Calculated properties

Compound & Symmetry & Case & Functional & Calculated band-gap energy [eV] \\
\hline
MnBr$_3$ & P3$_1$, No. 144 & - & HSE06 & 0.92 \\
OsPb2H6 & Fm-3m & - & G0W0 with spin-orbit coupling & 1.70 \\
KH$_3$ClF$_3$ & R3, No. 146 & - & HSE06 & 7.29 \\
K$_2$CO$_2$(CO$_3$) & Amm2, No. 38 & - & HSE06 & 4.19 \\
ZrPtAl & P$\bar{6}$2m, No. 189 & - & r2SCAN & 0.00 \\
MgCd$_3$Se$_4$ & P$\bar{4}$3m, No. 215 & start: r²SCAN & GW (G0W0 from r2SCAN) & 2.44 \\
NaLi$_3$Zn$_2$Cl$_8$ & P2$_1$/m, No. 11 & - & DD-r2SCANH with spin-orbit coupling & 8.21 \\
KGeF5 & P212121 & - & HSE06 & 7.92 \\
NaCuH$_2$ & I$\bar{4}$2d, No. 122 & - & HSE06 & 2.70 \\
paraelectric PbBi$_2$Ta$_2$O$_9$ & - & - & DD-r2SCANH with spin-orbit coupling & 2.93 \\
ZnBe2Cl6 & Ibam & - & HSE06 & 6.76 \\
Ra$_2$BaI$_3$F$_3$ & Cmme, No. 67 & - & r2SCAN & 4.66 \\